DFT results

| compound | symmetry | case | method | remark | lowest optical phonon at the zone centre (negative if imaginary) [cm⁻¹] |
|---|---|---|---|---|---|
| In4GaAs2Sb3 | R3m | - | PBE | - | 26.21 |
| Hf5C2N3 | R-3m | - | PBE | - | 71.83 |
| TaVN2 | Imm2 | - | SevenNet-l3i5 (machine-learned potential) | - | 109.1 |
| PbCdTe2 | R3m | - | MACE-MPA-0+D3(BJ) (machine-learned potential) | doubtful: it relaxed to a cell whose proportions differ from the given one's by over 8% | 24.01 |
| ordered Hf1.5Ti0.5N | Amm2 | - | PBEsol | - | 37.85 |
| Pt3Pd2 | C2/m | - | PET-OMAD-S (machine-learned potential) | - | 95.11 |
| PdCoOSe | R3m | - | PBE | - | 102.7 |
| Ta2NbC3 | P-3m1 | - | PET-OMat-S (machine-learned potential) | - | 85.71 |
| In2Al3P2As3 | R3m | - | PBE | - | 37.88 |
| zinc silicate | Pbam | - | rigid-ion Morse (force field) | - | 98.92 |
| GaAlNP | P3m1 | - | PBEsol | - | 65.75 |
| NiIn2 | I4/mcm | - | PBEsol | - | 88.90 |
| Hf2PS2Cl | Pm | - | PBE+D3(BJ) | - | 61.97 |
| MgAgN | Pnma | - | PET-OMAD-S (machine-learned potential) | - | 65.05 |
| SrFI | P4/nmm | two-dimensional (2D) nanosheet, 2 layers | PBE+D3(BJ) | - | 16.19 |
| BiSbSTe2 | Pm | - | LDA | - | 36.97 |